Formula & Space group & System & Functional & Result & measured \\
\hline
CuNiP & F-43m, no. 216 & - & DFT (r2SCAN) & lattice constant a 5.317 Å; density 6.772 g/cm³; mean distance to the nearest neighbour 2.302 Å & - \\
ScAlN$_{2}$ & I4$_{1}$/amd, no. 141 & P = 8 GPa & DFT (PBEsol) & lattice constant a 4.301 Å; lattice constant c 8.286 Å; density 4.332 g/cm³; mean distance to the nearest neighbour 2.019 Å; shortest distance from Al to its first shell of neighbours 1.975 Å; longest distance from Al to its first shell of neighbours 2.152 Å & - \\
BaAg$_{2}$TiF$_{8}$ & P2/m, no. 10 & -0.75% (100) biaxial strain & DFT (r2SCAN) & lattice constant a 4.554 Å; lattice constant b 7.551 Å; lattice constant c 5.467 Å; density 4.913 g/cm³; mean distance to the nearest neighbour 2.099 Å; strain normal to the (100) plane 0.622 % & - \\
AuPt$_{2}$Zn & I-4m2, no. 119 & -1% (001) biaxial strain & DFT (r2SCAN) & lattice constant a 3.977 Å; lattice constant c 7.775 Å; density 17.63 g/cm³; mean distance to the nearest neighbour 2.781 Å; shortest distance from Zn to its first shell of neighbours 2.781 Å; longest distance from Zn to its first shell of neighbours 2.812 Å & - \\
Sc3InO6 & P-3m1 & - & hybrid DFT (HSE06) & lattice constant a 3.417 Å; lattice constant c 12.34 Å; density 4.603 g/cm³; mean distance to the nearest neighbour 2.070 Å & - \\
ZnIn$_{4}$N$_{4}$S & R3m, no. 160 & - & DFT (r2SCAN) & lattice constant a 3.576 Å; lattice constant c 44.14 Å; density 6.244 g/cm³; mean distance to the nearest neighbour 2.139 Å; shortest distance from N to its first shell of neighbours 1.947 Å; longest distance from N to its first shell of neighbours 2.193 Å & - \\
Sn$_{5}$Si$_{3}$ & Amm2, no. 38 & - & DFT (r2SCAN) & lattice constant a 4.349 Å; lattice constant b 8.629 Å; lattice constant c 12.38 Å; density 4.847 g/cm³; mean distance to the nearest neighbour 2.579 Å; mean distance from Sn to its 4 nearest neighbours 2.720 Å & - \\
Ag3VTe4 & P-43m & - & hybrid DFT (HSE06) & lattice constant a 6.495 Å; density 5.362 g/cm³; mean distance to the nearest neighbour 2.638 Å; shortest distance from Ag to its first shell of neighbours 2.743 Å; longest distance from Ag to its first shell of neighbours 2.743 Å & - \\
InAsS & P21/m & +1.6% uniaxial strain along [100] & DFT (r2SCAN) & lattice constant a 4.090 Å; lattice constant b 3.888 Å; lattice constant c 8.489 Å; density 5.479 g/cm³; mean distance to the nearest neighbour 2.534 Å; shortest distance from S to its first shell of neighbours 2.544 Å & - \\
In4P3As & R-3m & - & DFT (PBEsol) & lattice constant a 3.890 Å; lattice constant c 38.24 Å; density 6.234 g/cm³; mean distance to the nearest neighbour 2.731 Å & - \\
3R graphite (C) & - & -0.8% (0001) biaxial strain & r²SCAN+rVV10 & lattice constant a 2.438 Å; lattice constant c 10.01 Å; density 2.324 g/cm³; mean distance to the nearest neighbour 1.407 Å; shortest distance from C to its first shell of neighbours 1.407 Å; longest distance from C to its first shell of neighbours 1.407 Å & unstrained C (graphite β, rhombohedral, R-3m): a = 2.461, c = 10.061 Å (hexagonal axes); unstrained C (phase not stated): density 3.5 g/cm³ (293 K, higher of two allotrope values) \\
Ti$_{2}$AgCu & P4mm, no. 99 & - & DFT (r2SCAN) & lattice constant a 3.175 Å; lattice constant c 6.140 Å; density 7.169 g/cm³; mean distance to the nearest neighbour 2.680 Å; mean distance from Ti to its 14 nearest neighbours 2.915 Å & - \\
moganite (SiO$_{2}$) & C2/c, no. 15 & - & DFT (r2SCAN) & lattice constant a 13.79 Å; lattice constant b 4.867 Å; lattice constant c 8.718 Å; density 2.627 g/cm³; mean distance to the nearest neighbour 1.612 Å; β of the conventional cell 128.9 ° & SiO2 (amorphous, fused quartz fiber): density 2.2 g/cm³ \\
Sr$_{2}$SeTe & R-3m, no. 166 & - & DFT (r2SCAN) & lattice constant a 4.585 Å; lattice constant c 22.55 Å; density 4.632 g/cm³; mean distance to the nearest neighbour 3.215 Å; shortest distance from Sr to another atom 3.182 Å & - \\
Sc$_{2}$SbBi & P6$_{3}$/mmc, no. 194 & - & DFT (r2SCAN) & lattice constant a 4.210 Å; lattice constant c 13.82 Å; density 6.588 g/cm³; mean distance to the nearest neighbour 2.961 Å; shortest distance from Bi to its first shell of neighbours 3.025 Å; longest distance from Bi to its first shell of neighbours 3.025 Å & - \\
K2NaIrH6 & Fm-3m & - & DFT (r2SCAN) & lattice constant a 8.020 Å; density 3.855 g/cm³; mean distance to the nearest neighbour 1.981 Å; shortest distance from Ir to its first shell of neighbours 1.682 Å; longest distance from Ir to its first shell of neighbours 1.682 Å & - \\
Mg$_{5}$SSe$_{4}$ & Immm, no. 71 & uniaxially strained by +2.4% along [010] & DFT (r2SCAN) & lattice constant a 3.804 Å; lattice constant b 5.544 Å; lattice constant c 19.04 Å; density 3.884 g/cm³; mean distance to the nearest neighbour 2.669 Å; shortest distance from Se to its first shell of neighbours 2.680 Å & - \\
Sc$_{4}$AsS$_{3}$ & I4/mmm, no. 139 & - & DFT (r2SCAN) & lattice constant a 5.284 Å; lattice constant c 10.55 Å; density 3.954 g/cm³; mean distance to the nearest neighbour 2.635 Å; mean distance from Sc to its 6 nearest neighbours 2.641 Å & - \\
Mg$_{2}$ZnO$_{3}$ & Immm, no. 71 & P = 8 GPa & DFT (r2SCAN) & lattice constant a 2.949 Å; lattice constant b 4.162 Å; lattice constant c 8.837 Å; density 4.960 g/cm³; mean distance to the nearest neighbour 2.066 Å; shortest distance from Zn to its first shell of neighbours 2.081 Å & - \\
Ga$_{4}$AlBN$_{6}$ & R3, no. 146 & uniaxially strained by -2% along [0001] & DFT (r2SCAN) & lattice constant a 5.336 Å; lattice constant c 14.66 Å; density 5.521 g/cm³; mean distance to the nearest neighbour 1.773 Å; shortest distance from B to its first shell of neighbours 1.627 Å; longest distance from B to its first shell of neighbours 1.646 Å & - \\
Sc$_{3}$ZnIn$_{2}$ & P4/mmm, no. 123 & - & DFT (r2SCAN) & lattice constant a 3.402 Å; lattice constant c 10.88 Å; density 5.670 g/cm³; mean distance to the nearest neighbour 2.981 Å; mean distance from In to its 14 nearest neighbours 3.258 Å & - \\
HfAuAl & F-43m, no. 216 & - & DFT (r2SCAN) & lattice constant a 6.250 Å; density 10.95 g/cm³; mean distance to the nearest neighbour 2.706 Å & - \\
CaCu$_{4}$P$_{2}$ & R-3m, no. 166 & -0.5% (0001) biaxial strain & DFT (r2SCAN) & lattice constant a 3.974 Å; lattice constant c 22.45 Å; density 5.780 g/cm³; mean distance to the nearest neighbour 2.418 Å; shortest distance from P to its first shell of neighbours 2.313 Å; longest distance from P to its first shell of neighbours 2.349 Å & - \\
Ga$_{3}$AsSb$_{2}$ & Cmc2$_{1}$, no. 36 & - & DFT (r2SCAN) & lattice constant a 4.215 Å; lattice constant b 21.87 Å; lattice constant c 6.951 Å; density 5.469 g/cm³; mean distance to the nearest neighbour 2.526 Å & - \\